Calculated properties

Task: estimate the r2SCAN-D4/SMD//B3LYP-D4 result for the aqueous cleavage of the Hf-O bond of Hf(OH)3-OY(OH)2(H2O) (a cluster model of doped or mixed HfO2) by water (3 further explicit waters, in pure water, hydrolysis) (remark: this method missed its lab check; includes the metal's uptake of water; the metal may hold too few waters; forms with a further bridge, which can be much lower, were left out).
Answer: Gibbs energy of the reactant complex relative to the separated reactants (25 °C) -106.2 kJ/mol, Gibbs energy of the transition state relative to the separated reactants (Hf-O breaks, 25 °C) -52.5 kJ/mol and Gibbs energy of the product complex relative to the separated reactants (25 °C) -58.5 kJ/mol

Q: What does ωB97M-V/C-PCM//B3LYP-D4 give for the reaction of H2O2 with ZrF3–OZr(OH)3 (model compound for ZrO2) in water that cleaves the Zr–O linkage but not the reagent's O–O bond (3 further explicit waters, etchant at 1 mol/L, a path on which the metal first binds the new group) (remark: this method missed its lab check; includes the metal's uptake of water; the metal may hold too few waters; forms with a further bridge, which can be much lower, were left out)?
A: The Gibbs energy of the reactant complex relative to the separated reactants (25 °C) is -84.3 kJ/mol, the Gibbs energy of the first transition state relative to the separated reactants (Zr-O forms, 25 °C) is -45.9 kJ/mol, the Gibbs energy of the first intermediate relative to the separated reactants (with the bond whole and a new group other than water on the metal, 25 °C) is -93.2 kJ/mol, the Gibbs energy of the second transition state relative to the separated reactants (H transfer, 25 °C) is -90.0 kJ/mol, the Gibbs energy of the second intermediate relative to the separated reactants (with the bond whole and a new group other than water on the metal, 25 °C) is -131.8 kJ/mol and the Gibbs energy of the third intermediate relative to the separated reactants (with the bond whole and a new group other than water on the metal, 25 °C) is -137.8 kJ/mol.

Q: What does ωB97M-V/C-PCM//B3LYP-D4 give for aqueous-phase Si–N bond breaking by HF in silicon nitride modeled by the Si(NH2)(OH)2-NH2 cluster (3 further explicit waters, etchant at 1 mol/L, associative path) (remark: this method missed its lab check)?
A: The Gibbs energy of the reactant complex relative to the separated reactants (25 °C) is -7.9 kJ/mol, the Gibbs energy of the first transition state relative to the separated reactants (Si-F forms, 25 °C) is 17.5 kJ/mol, the Gibbs energy of the intermediate relative to the separated reactants (adduct, 25 °C) is -44.0 kJ/mol, the Gibbs energy of the second transition state relative to the separated reactants (Si-N breaks, 25 °C) is -31.6 kJ/mol and the Gibbs energy of the product complex relative to the separated reactants (25 °C) is -86.7 kJ/mol.

Q: What does r2SCAN-D4/SMD//B3LYP-D4 give for the aqueous cleavage of the Si-O bond of Si(OH)2-O in the ring Si(OH)2O(Si(OH)2O) (a cluster model of strained SiO2) by HF (3 further explicit waters, etchant at 1 mol/L, associative path) (remark: this method missed its lab check)?
A: The Gibbs energy of the reactant complex relative to the separated reactants (25 °C) is 6.0 kJ/mol, the Gibbs energy of the first transition state relative to the separated reactants (Si-F forms and H transfer, 25 °C) is 18.0 kJ/mol, the Gibbs energy of the intermediate relative to the separated reactants (adduct, 25 °C) is -26.3 kJ/mol and the Gibbs energy of the product complex relative to the separated reactants (25 °C) is -98.0 kJ/mol.

Q: What does r2SCAN-D4/SMD//B3LYP-D4 give for the reaction in which ClO⁻ in water oxidizes the silicon–silicon bond of the Si model cluster Si(OH)3-SiH3 (3 further explicit waters, etchant at 1 mol/L, one-step oxidation) (remark: this method missed its lab check)?
A: The Gibbs energy of the reactant complex relative to the separated reactants (25 °C) is 1.8 kJ/mol, the Gibbs energy of the transition state relative to the separated reactants (2 Si-O bonds form, Si-Si breaks and O-Cl breaks, 25 °C) is 30.2 kJ/mol and the Gibbs energy of the product complex relative to the separated reactants (25 °C) is -516.7 kJ/mol.

Task: estimate the ωB97M-V/SMD//B3LYP-D4 result for the aqueous cleavage of the Si-N bond of Si(NH2)2(OH)-NHSiH3 (a cluster model of silicon nitride) by acid hydrolysis with H3O⁺ (3 further explicit waters, etchant at 1 mol/L, associative path) (remark: this method missed its lab check).
Answer: Gibbs energy of the reactant complex relative to the separated reactants (25 °C) -17.6 kJ/mol, Gibbs energy of the first transition state relative to the separated reactants (Si-O forms, 25 °C) 0.7 kJ/mol, Gibbs energy of the first intermediate relative to the separated reactants (adduct, 25 °C) -18.0 kJ/mol, Gibbs energy of the second transition state relative to the separated reactants (3 H transfers, 25 °C) 1.2 kJ/mol, Gibbs energy of the second intermediate relative to the separated reactants (adduct, 25 °C) -64.4 kJ/mol and Gibbs energy of the third transition state relative to the separated reactants (Si-O forms, 25 °C) -18.1 kJ/mol

Q: What does ωB97M-V/C-PCM//B3LYP-D4 give for the aqueous cleavage of the Ga-O bond of Ga(OH)2(H2O)-OGa(OH)2(H2O) (a cluster model of Ga2O3) by acetic acid (3 further explicit waters, etchant at 1 mol/L, a path on which the metal first binds the new group) (remark: this method missed its lab check; includes the metal's uptake of water; the metal may hold too few waters; forms with a further bridge, which can be much lower, were left out)?
A: The Gibbs energy of the reactant complex relative to the separated reactants (25 °C) is -0.9 kJ/mol, the Gibbs energy of the first transition state relative to the separated reactants (Ga-O forms and H transfer, 25 °C) is -2.4 kJ/mol, the Gibbs energy of the intermediate relative to the separated reactants (with the bond whole and a new group other than water on the metal, 25 °C) is -26.7 kJ/mol, the Gibbs energy of the second transition state relative to the separated reactants (Ga-O breaks, 25 °C) is 13.9 kJ/mol and the Gibbs energy of the product complex relative to the separated reactants (25 °C) is -2.2 kJ/mol.

Q: What does DLPNO-CCSD(T)/CBS//B3LYP-D4 plus ωB97M-V/SMD solvation give for the aqueous cleavage of the Si-O bond of SiH3-OH by HF2⁻ (3 further explicit waters, etchant at 1 mol/L, associative path) (remark: this method missed its lab check)?
A: The Gibbs energy of the reactant complex relative to the separated reactants (25 °C) is 18.4 kJ/mol, the Gibbs energy of the first transition state relative to the separated reactants (Si-F forms and 2 H transfers, 25 °C) is 66.9 kJ/mol, the Gibbs energy of the first intermediate relative to the separated reactants (adduct, 25 °C) is 31.6 kJ/mol, the Gibbs energy of the second transition state relative to the separated reactants (2 H transfers, 25 °C) is 43.6 kJ/mol, the Gibbs energy of the second intermediate relative to the separated reactants (adduct, 25 °C) is 15.6 kJ/mol and the Gibbs energy of the product complex relative to the separated reactants (25 °C) is -9.8 kJ/mol.

Q: What does ωB97M-V/C-PCM//B3LYP-D4 give for Si-N bond breaking by F⁻(aq) in SiCN modeled as a Si(CH2SiH3)(OH)2-NHSiH3 cluster (3 further explicit waters, etchant at 1 mol/L, associative path) (remark: this method missed its lab check)?
A: The Gibbs energy of the reactant complex relative to the separated reactants (25 °C) is 16.2 kJ/mol, the Gibbs energy of the first transition state relative to the separated reactants (Si-F forms, 25 °C) is 50.2 kJ/mol, the Gibbs energy of the first intermediate relative to the separated reactants (adduct, 25 °C) is 36.3 kJ/mol, the Gibbs energy of the second transition state relative to the separated reactants (H transfer, 25 °C) is 75.3 kJ/mol, the Gibbs energy of the second intermediate relative to the separated reactants (adduct, 25 °C) is 62.9 kJ/mol and the Gibbs energy of the product complex relative to the separated reactants (25 °C) is 3.6 kJ/mol.

Q: What does r2SCAN-D4/SMD//B3LYP-D4 give for the neutral hydrolysis of the Si-N bond in the silicon oxynitride cluster model Si(OSiH3)3-NHSiH3 in water (3 further explicit waters, in pure water, associative path) (remark: this method missed its lab check)?
A: The Gibbs energy of the reactant complex relative to the separated reactants (25 °C) is 24.3 kJ/mol, the Gibbs energy of the first transition state relative to the separated reactants (Si-O forms, 25 °C) is 48.6 kJ/mol, the Gibbs energy of the first intermediate relative to the separated reactants (adduct, 25 °C) is 43.8 kJ/mol, the Gibbs energy of the second transition state relative to the separated reactants (H transfer, 25 °C) is 70.0 kJ/mol, the Gibbs energy of the second intermediate relative to the separated reactants (adduct, 25 °C) is 67.2 kJ/mol and the Gibbs energy of the third intermediate relative to the separated reactants (adduct, 25 °C) is 21.9 kJ/mol.

Task: estimate the ωB97M-V/SMD//B3LYP-D4 result for the aqueous cleavage of the Si-O bond of SiF3-OGe(OH)3 (a cluster model of SiGe's oxide) by H3PO4 (3 further explicit waters, etchant at 1 mol/L, associative path) (remark: this method missed its lab check).
Answer: Gibbs energy of the reactant complex relative to the separated reactants (25 °C) 19.6 kJ/mol, Gibbs energy of the first intermediate relative to the separated reactants (adduct, 25 °C) 9.9 kJ/mol, Gibbs energy of the second transition state relative to the separated reactants (Si-O forms, 25 °C) 22.3 kJ/mol, Gibbs energy of the second intermediate relative to the separated reactants (adduct, 25 °C) 10.7 kJ/mol, Gibbs energy of the third transition state relative to the separated reactants (H transfer, 25 °C) 25.5 kJ/mol and Gibbs energy of the third intermediate relative to the separated reactants (adduct, 25 °C) 16.3 kJ/mol

Q: What does ωB97M-V/C-PCM//B3LYP-D4 give for the aqueous cleavage of the Ge-O bond of GeF3-OSiH3 (a cluster model of SiGe's oxide) by H2O2 (keeping its O-O bond) (3 further explicit waters, etchant at 1 mol/L, associative path) (remark: this method missed its lab check)?
A: The Gibbs energy of the reactant complex relative to the separated reactants (25 °C) is 40.5 kJ/mol, the Gibbs energy of the first intermediate relative to the separated reactants (adduct, 25 °C) is -0.3 kJ/mol, the Gibbs energy of the second transition state relative to the separated reactants (Ge-O forms, 25 °C) is 3.4 kJ/mol, the Gibbs energy of the second intermediate relative to the separated reactants (adduct, 25 °C) is -11.7 kJ/mol, the Gibbs energy of the third intermediate relative to the separated reactants (adduct, 25 °C) is -22.7 kJ/mol and the Gibbs energy of the fourth transition state relative to the separated reactants (Ge-O breaks, 25 °C) is 13.7 kJ/mol.

Task: estimate the DLPNO-CCSD(T)/CBS//B3LYP-D4 plus ωB97M-V/SMD solvation result for Si–F bond scission by OH⁻(aq) in the SiH2(SiH3)–F cluster representing a halogen-etched Si surface (3 further explicit waters, etchant at 1 mol/L, associative path) (remark: this method missed its lab check).
Answer: Gibbs energy of the reactant complex relative to the separated reactants (25 °C) 35.8 kJ/mol, Gibbs energy of the intermediate relative to the separated reactants (adduct, 25 °C) -13.9 kJ/mol, Gibbs energy of the second transition state relative to the separated reactants (Si-F breaks, 25 °C) -9.1 kJ/mol and Gibbs energy of the product complex relative to the separated reactants (25 °C) -29.2 kJ/mol

Q: What does ωB97M-V/C-PCM//B3LYP-D4 give for the Si-N bond-breaking reaction in wet etching of silicon nitride by aqueous HF plus H3O⁺ (cluster model Si(NH2)(OH)2-NHSiH3) (3 further explicit waters, etchant at 1 mol/L, its parts already together, associative path) (remark: this method missed its lab check)?
A: The Gibbs energy of the reactant complex relative to the separated reactants (25 °C) is -22.6 kJ/mol, the Gibbs energy of the first transition state relative to the separated reactants (Si-F forms, 25 °C) is -17.8 kJ/mol, the Gibbs energy of the first intermediate relative to the separated reactants (adduct, 25 °C) is -58.0 kJ/mol, the Gibbs energy of the second transition state relative to the separated reactants (H transfer, 25 °C) is -49.8 kJ/mol, the Gibbs energy of the second intermediate relative to the separated reactants (adduct, 25 °C) is -86.2 kJ/mol and the Gibbs energy of the product complex relative to the separated reactants (25 °C) is -131.1 kJ/mol.

Task: estimate the LC-ωPBE-D3(BJ)/SMD//B3LYP-D4 result for Si-O bond breaking by HF in the water-solvated Si(CH3)(OH)2-OSi(OH)3 cluster model of a low-permittivity organosilicate (3 further explicit waters, etchant at 1 mol/L, associative path) (remark: this method missed its lab check).
Answer: Gibbs energy of the reactant complex relative to the separated reactants (25 °C) 16.8 kJ/mol, Gibbs energy of the first transition state relative to the separated reactants (Si-F forms, 25 °C) 76.5 kJ/mol, Gibbs energy of the intermediate relative to the separated reactants (adduct, 25 °C) 55.6 kJ/mol, Gibbs energy of the second transition state relative to the separated reactants (Si-O breaks and H transfer, 25 °C) 57.6 kJ/mol and Gibbs energy of the product complex relative to the separated reactants (25 °C) 14.2 kJ/mol

Q: What does ωB97M-V/SMD//B3LYP-D4 give for the aqueous cleavage of the Ge-O bond of GeH2(GeH3)-OH (a cluster model of germanium) by F⁻ (3 further explicit waters, etchant at 1 mol/L, associative path) (remark: this method missed its lab check)?
A: The Gibbs energy of the reactant complex relative to the separated reactants (25 °C) is 28.7 kJ/mol, the Gibbs energy of the intermediate relative to the separated reactants (adduct, 25 °C) is 46.0 kJ/mol and the Gibbs energy of the product complex relative to the separated reactants (25 °C) is 34.7 kJ/mol.

Task: estimate the r2SCAN-D4/SMD//B3LYP-D4 result for aqueous-phase Si–N bond breaking by HF in silicon nitride modeled by the Si(NH2)3-NHSiH3 cluster (3 further explicit waters, etchant at 1 mol/L, associative path) (remark: this method missed its lab check).
Answer: Gibbs energy of the reactant complex relative to the separated reactants (25 °C) -5.9 kJ/mol, Gibbs energy of the first transition state relative to the separated reactants (Si-F forms, 25 °C) 5.3 kJ/mol, Gibbs energy of the first intermediate relative to the separated reactants (adduct, 25 °C) -53.5 kJ/mol, Gibbs energy of the second intermediate relative to the separated reactants (adduct, 25 °C) -2.6 kJ/mol, Gibbs energy of the third transition state relative to the separated reactants (H transfer, 25 °C) -1.3 kJ/mol and Gibbs energy of the third intermediate relative to the separated reactants (adduct, 25 °C) -12.4 kJ/mol

Task: estimate the ωB97M-V/C-PCM//B3LYP-D4 result for the reaction of Si(OH)3-NH2 (SiN cluster model) with liquid water to break the Si-N bond (no further explicit waters, etchant at 1 mol/L, associative path) (remark: this method missed its lab check).
Answer: Gibbs energy of the reactant complex relative to the separated reactants (25 °C) 6.0 kJ/mol, Gibbs energy of the first transition state relative to the separated reactants (Si-O forms and H transfer, 25 °C) 97.6 kJ/mol, Gibbs energy of the intermediate relative to the separated reactants (adduct, 25 °C) -9.8 kJ/mol, Gibbs energy of the second transition state relative to the separated reactants (Si-N breaks, 25 °C) -4.9 kJ/mol and Gibbs energy of the product complex relative to the separated reactants (25 °C) -43.1 kJ/mol

Q: What does LC-ωPBE-D3(BJ)/SMD//B3LYP-D4 give for the reaction of the SiO2 model cluster Si(OSiH3)(OH)2-OSiH3 with two molecules of HF in water that breaks the Si–O bond (3 further explicit waters, etchant at 1 mol/L, its parts already together, associative path) (remark: this method missed its lab check)?
A: The Gibbs energy of the reactant complex relative to the separated reactants (25 °C) is 30.9 kJ/mol, the Gibbs energy of the first transition state relative to the separated reactants (Si-F forms and H transfer, 25 °C) is 66.6 kJ/mol, the Gibbs energy of the first intermediate relative to the separated reactants (adduct, 25 °C) is 46.6 kJ/mol, the Gibbs energy of the second intermediate relative to the separated reactants (adduct, 25 °C) is 45.5 kJ/mol, the Gibbs energy of the third transition state relative to the separated reactants (Si-O breaks, 25 °C) is 50.3 kJ/mol and the Gibbs energy of the product complex relative to the separated reactants (25 °C) is 22.8 kJ/mol.

Q: What does PBE0-D3(BJ)/SMD//B3LYP-D4 give for the Si-O bond-breaking step in wet etching of SiO2 (modeled by the Si(OSiH3)2(OCH3)-OSiH3 cluster) by liquid water (3 further explicit waters, in pure water, associative path) (remark: this method missed its lab check)?
A: The Gibbs energy of the reactant complex relative to the separated reactants (25 °C) is 18.4 kJ/mol, the Gibbs energy of the first transition state relative to the separated reactants (Si-O forms, 25 °C) is 63.5 kJ/mol, the Gibbs energy of the first intermediate relative to the separated reactants (adduct, 25 °C) is 59.7 kJ/mol, the Gibbs energy of the second intermediate relative to the separated reactants (adduct, 25 °C) is 82.9 kJ/mol, the Gibbs energy of the third intermediate relative to the separated reactants (adduct, 25 °C) is 75.5 kJ/mol and the Gibbs energy of the fourth intermediate relative to the separated reactants (adduct, 25 °C) is 74.7 kJ/mol.

Q: What does r2SCAN-D4/SMD//B3LYP-D4 give for the aqueous cleavage of the Si-O bond of SiH2(SiH3)-OH (a cluster model of silicon) by HF with H3O⁺ (3 further explicit waters, etchant at 1 mol/L, its parts already together, associative path) (remark: this method missed its lab check)?
A: The Gibbs energy of the reactant complex relative to the separated reactants (25 °C) is 24.9 kJ/mol, the Gibbs energy of the first transition state relative to the separated reactants (Si-F forms and 2 H transfers, 25 °C) is 44.5 kJ/mol, the Gibbs energy of the intermediate relative to the separated reactants (adduct, 25 °C) is 18.6 kJ/mol and the Gibbs energy of the product complex relative to the separated reactants (25 °C) is 7.5 kJ/mol.

Q: What does ωB97M-V/C-PCM//B3LYP-D4 give for the aqueous-phase breaking of the Si-H bond of SiF3-H by the F⁻ ion (3 further explicit waters, etchant at 1 mol/L, associative path) (remark: this method missed its lab check)?
A: The Gibbs energy of the reactant complex relative to the separated reactants (25 °C) is 35.3 kJ/mol, the Gibbs energy of the first intermediate relative to the separated reactants (adduct, 25 °C) is -37.8 kJ/mol, the Gibbs energy of the second transition state relative to the separated reactants (Si-O forms, 25 °C) is -22.3 kJ/mol, the Gibbs energy of the second intermediate relative to the separated reactants (adduct, 25 °C) is -26.4 kJ/mol, the Gibbs energy of the third transition state relative to the separated reactants (Si-H breaks and 3 H transfers, 25 °C) is 39.1 kJ/mol and the Gibbs energy of the product complex relative to the separated reactants (25 °C) is -129.7 kJ/mol.

Q: What does ωB97M-V/SMD//B3LYP-D4 give for the aqueous cleavage of the Zr-N bond of ZrF3-NHZr(OH)3 (a cluster model of the oxidised surface of a nitride of Zr) by acid hydrolysis with H3O⁺ (3 further explicit waters, etchant at 1 mol/L, hydrolysis) (remark: this method missed its lab check; includes the metal's uptake of water; the metal may hold too few waters; forms with a further bridge, which can be much lower, were left out)?
A: The Gibbs energy of the reactant complex relative to the separated reactants (25 °C) is -165.2 kJ/mol, the Gibbs energy of the transition state relative to the separated reactants (Zr-N breaks, 25 °C) is -113.2 kJ/mol and the Gibbs energy of the product complex relative to the separated reactants (25 °C) is -230.5 kJ/mol.

Q: What does ωB97M-V/C-PCM//B3LYP-D4 give for the aqueous oxidation of the Ge-Ge bond of Ge(GeH3)2F-GeH3 (a cluster model of germanium) by HO2⁻ (3 further explicit waters, etchant at 1 mol/L, multistep oxidation) (remark: this method missed its lab check)?
A: The Gibbs energy of the reactant complex relative to the separated reactants (25 °C) is 12.4 kJ/mol, the Gibbs energy of the intermediate relative to the separated reactants (adduct, 25 °C) is -18.9 kJ/mol, the Gibbs energy of the second transition state relative to the separated reactants (Ge-O forms, Ge-Ge breaks and O-O breaks, 25 °C) is 65.7 kJ/mol and the Gibbs energy of the product complex relative to the separated reactants (25 °C) is -379.2 kJ/mol.

Q: What does ωB97M-V/SMD//B3LYP-D4 give for the aqueous cleavage of the Si-O bond of Si(OSiH3)2(SiH3)-OSiH3 (a cluster model of silicon's native oxide) by acid hydrolysis with H3O⁺ (3 further explicit waters, etchant at 1 mol/L, associative path) (remark: this method missed its lab check; probably too high, as the hydronium must stay beside the bond)?
A: The Gibbs energy of the reactant complex relative to the separated reactants (25 °C) is 47.2 kJ/mol, the Gibbs energy of the intermediate relative to the separated reactants (adduct, 25 °C) is 94.5 kJ/mol, the Gibbs energy of the second transition state relative to the separated reactants (Si-O breaks and H transfer, 25 °C) is 96.9 kJ/mol and the Gibbs energy of the product complex relative to the separated reactants (25 °C) is 56.7 kJ/mol.

Task: estimate the LC-ωPBE-D3(BJ)/SMD//B3LYP-D4 result for the breaking of the Sc-O bond in a cluster model of Sc2O3, Sc(OH)2(H2O)-OSc(OH)2(H2O), on reaction with OH⁻ in the aqueous phase (3 further explicit waters, etchant at 1 mol/L, hydrolysis) (remark: this method missed its lab check; includes the metal's uptake of water; the metal may hold too few waters; forms with a further bridge, which can be much lower, were left out).
Answer: Gibbs energy of the reactant complex relative to the separated reactants (25 °C) -76.3 kJ/mol, Gibbs energy of the transition state relative to the separated reactants (Sc-O breaks, 25 °C) -24.1 kJ/mol and Gibbs energy of the product complex relative to the separated reactants (25 °C) -37.2 kJ/mol

Task: estimate the LC-ωPBE-D3(BJ)/SMD//B3LYP-D4 result for the oxidation of the Ga–As bond in GaAs (modeled as the cluster Ga(OH)2(H2O)-AsH2) by H2O2 together with H3O⁺ in water (3 further explicit waters, etchant at 1 mol/L, its parts already together, multistep oxidation) (remark: this method missed its lab check; includes the metal's uptake of water; the metal may hold too few waters).
Answer: Gibbs energy of the reactant complex relative to the separated reactants (25 °C) -32.8 kJ/mol, Gibbs energy of the first transition state relative to the separated reactants (As-O forms, O-O breaks and H transfer, 25 °C) 103.7 kJ/mol, Gibbs energy of the first intermediate relative to the separated reactants (with the bond whole and no new group other than water on the metal after the oxidant has split, 25 °C) -292.3 kJ/mol, Gibbs energy of the second intermediate relative to the separated reactants (with the bond whole and no new group other than water on the metal after the oxidant has split, 25 °C) -327.9 kJ/mol, Gibbs energy of the third transition state relative to the separated reactants (Ga-As breaks, 25 °C) -292.6 kJ/mol and Gibbs energy of the product complex relative to the separated reactants (25 °C) -353.2 kJ/mol

Q: What does ωB97M-V/SMD//B3LYP-D4 give for the aqueous cleavage of the Sn-O bond of Sn(OH)3-OZn(OH)(H2O)2 (a cluster model of an oxide of In, Ga, Zn or Sn, such as IGZO or ITO) by HF with H3O⁺ (3 further explicit waters, etchant at 1 mol/L, its parts already together, a path on which the metal first binds the new group) (remark: this method missed its lab check; includes the metal's uptake of water; the metal may hold too few waters; forms with a further bridge, which can be much lower, were left out)?
A: The Gibbs energy of the reactant complex relative to the separated reactants (25 °C) is -135.0 kJ/mol, the Gibbs energy of the first transition state relative to the separated reactants (Sn-F forms, 25 °C) is -122.0 kJ/mol, the Gibbs energy of the first intermediate relative to the separated reactants (with the bond whole and a new group other than water on the metal, 25 °C) is -182.9 kJ/mol, the Gibbs energy of the second transition state relative to the separated reactants (2 H transfers, 25 °C) is -142.8 kJ/mol, the Gibbs energy of the second intermediate relative to the separated reactants (with the bond whole and a new group other than water on the metal, 25 °C) is -146.8 kJ/mol and the Gibbs energy of the product complex relative to the separated reactants (25 °C) is -159.5 kJ/mol.

Q: What does ωB97M-V/SMD//B3LYP-D4 give for the breaking of the Nb-O bond in a cluster model of Nb2O5, NbO(OH)2-ONbO(OH)2, on reaction with OH⁻ in the aqueous phase (3 further explicit waters, etchant at 1 mol/L, hydrolysis) (remark: this method missed its lab check; includes the metal's uptake of water; the metal may hold too few waters; forms with a further bridge, which can be much lower, were left out)?
A: The Gibbs energy of the reactant complex relative to the separated reactants (25 °C) is -82.6 kJ/mol, the Gibbs energy of the transition state relative to the separated reactants (Nb-O breaks, 25 °C) is -20.5 kJ/mol and the Gibbs energy of the product complex relative to the separated reactants (25 °C) is -23.0 kJ/mol.

Q: What does LC-ωPBE-D3(BJ)/SMD//B3LYP-D4 give for aqueous Ga-Sb scission with H3PO4 as the etching species (GaCl2(H2O)-SbH2 cluster for GaSb) (3 further explicit waters, etchant at 1 mol/L, direct path with no adduct) (remark: this method missed its lab check; includes the metal's uptake of water; the metal may hold too few waters)?
A: The Gibbs energy of the reactant complex relative to the separated reactants (25 °C) is 4.7 kJ/mol, the Gibbs energy of the transition state relative to the separated reactants (Ga-O forms, Ga-Sb breaks and 2 H transfers, 25 °C) is 92.5 kJ/mol and the Gibbs energy of the product complex relative to the separated reactants (25 °C) is -9.0 kJ/mol.

Task: estimate the LC-ωPBE-D3(BJ)/SMD//B3LYP-D4 result for the wet-etch reaction in which HF in water breaks the Si-Si bond of silicon modeled as a SiH2(SiH3)-SiH3 cluster (no further explicit waters, etchant at 1 mol/L, direct path with no adduct) (remark: this method missed its lab check).
Answer: Gibbs energy of the reactant complex relative to the separated reactants (25 °C) 19.5 kJ/mol, Gibbs energy of the transition state relative to the separated reactants (Si-F forms, Si-Si breaks and H transfer, 25 °C) 191.7 kJ/mol and Gibbs energy of the product complex relative to the separated reactants (25 °C) -67.6 kJ/mol

Q: What does ωB97M-V/C-PCM//B3LYP-D4 give for the aqueous cleavage of the Hf-O bond of Hf(OH)3-OZr(OH)3 (a cluster model of doped or mixed HfO2) by HF (3 further explicit waters, etchant at 1 mol/L, a path on which the metal first binds the new group) (remark: this method missed its lab check; includes the metal's uptake of water; the metal may hold too few waters; forms with a further bridge, which can be much lower, were left out)?
A: The Gibbs energy of the reactant complex relative to the separated reactants (25 °C) is -117.6 kJ/mol, the Gibbs energy of the first transition state relative to the separated reactants (Hf-F forms, 25 °C) is -88.2 kJ/mol, the Gibbs energy of the intermediate relative to the separated reactants (with the bond whole and a new group other than water on the metal, 25 °C) is -190.2 kJ/mol, the Gibbs energy of the second transition state relative to the separated reactants (Hf-O breaks, 25 °C) is -82.7 kJ/mol and the Gibbs energy of the product complex relative to the separated reactants (25 °C) is -131.1 kJ/mol.